- Ag3As11 (Cm), +2% biaxial strain in the (001) plane: MACE-MPA-0 (machine-learned potential) (remark: doubtful: a label or description may not fit the structure that was computed) average in-plane normal stress (+ tensile, − compressive) 1.046 GPa
- zinc-blende HgSe, (110) in-plane biaxial strain of +2%: DFT-HSE06 average in-plane normal stress (+ tensile, − compressive) 1.563 GPa